First-principles data

amorphous Ga-Zn oxide (Ga:Zn = 1:5), O atom (neighbours Zn at 1.93 Å (which has 4 O), Zn at 1.98 Å (4 O), Zn at 1.99 Å (3 O), Zn at 2.23 Å (4 O); 3.94 Å from the defect) at an O vacancy (charge +2; the missing O was bonded to 4 Zn; nearest metals Zn at 2.0 Å, Zn at 2.2 Å, Zn at 2.6 Å, Zn at 2.9 Å and Zn at 3.3 Å), 1 eV broadening, energy scale calibrated to ZnO's measured peak by r2SCAN with a full core hole (remark: such values missed their lab check; a learned potential made the glass) => peak energy of the O K-edge absorption (5th of 5 peaks) 544.0 eV